Simulation summary

rev-vdW-DF2 predicts that the (100) facet of Au4Ag3In2 intermetallic in C2/m (8.8 Å film) (remark: doubtful) has a mean density of states in a window of roughly ±0.2 eV centred on EF of 0.323 states/eV per atom.

rev-vdW-DF2 gives the (101) facet of Fe3Pt2Pd intermetallic in P4/mmm (10.4 Å film) a mean density of states in a window of roughly ±0.2 eV centred on EF of 0.858 states/eV per atom, a near-EF spin polarization of -60.55 % and a largest single-site spin moment (m_max) of 3.002 μ_B.

HSE06 hybrid DFT gives a neutral tantalum antisite on the gallium site in gallium orthotantalate in I41md (48-atom cell) a mean radial shift ⟨Δr⟩ of the defect's first neighbours (negative if inward) of 0.038 angstrom and a greatest distance moved by any host atom of 0.171 angstrom.

HSE06 hybrid DFT predicts that a H2 Hf1 Te1(11-20) slab in R3m (5.3 Å film) has an IP of 5.32 eV.

WC gives silicon substituting for phosphorus in MgCuP (magnesium copper phosphide) in P4/nmm (25% Si) a calculated gap between the highest occupied and lowest unoccupied levels of 0.000 eV.

r2SCAN meta-GGA predicts that a neutral vacancy on the tin sublattice in Au3InGaSn intermetallic in P21/m (24-atom cell) has a mean density of states in a window of roughly ±0.4 eV centred on EF of 0.326 states/eV per atom.

HSE06 hybrid DFT gives Sn substituting for In (site 2 of 2) in In2GaAs3 in R3 (1 in 8) (remark: doubtful: it includes the strain energy of another functional's geometry) a ΔE_sub of 1.25 eV.

r²SCAN+SOC predicts that the (110) surface of Nb4N5 in I4/m (4.8 Å film) has a mean density of states in a window of roughly ±0.2 eV centred on EF of 0.327 states/eV per atom.

mTASK predicts that CsNa2TaS4 (cesium sodium tantalum sulfide) in I-42m (remark: doubtful) has a directional harmonic mean hole mass ⟨1/mh*⟩⁻¹ of 2.284 mₑ.

r2SCAN meta-GGA gives the (110) facet of Zr4AuIn3 intermetallic in P4/mmm (8.8 Å film) an E_surf of 1.39 J m-2.

DFT (PBEsol) predicts that a neutral helium interstitial defect in FePd6Zn5 intermetallic in C2/m (24-atom cell) has a greatest distance moved by any host atom of 0.339 angstrom.

HSEsol predicts that the (111) facet of Rb2ReCl6 (rubidium rhenium chloride) in Fm-3m (11.5 Å film) (remark: not the ground state) has a largest single-site spin moment (m_max) of 2.096 μ_B.